Calculated properties

With DFT-r2SCAN, we obtain for MgZr₄Au₅ [P4/mmm, tetragonal] a magnesium electric field gradient (Vzz) of 0.34 ×10²¹ V/m², an asymmetry parameter of the electric field gradient at Mg of 0.00, a magnitude of the Mg quadrupole coupling constant of 1.64 MHz and a highest Mg NQR frequency of 0.492 MHz.